Calculated properties

NbW5Ta2 (#139) / rMS-RPBEl / formation energy: -0.09 eV/atom
Ba2SrS3 (#164) / r²SCAN (remark: without LO-TO splitting) / highest zone-center phonon: 249 cm-1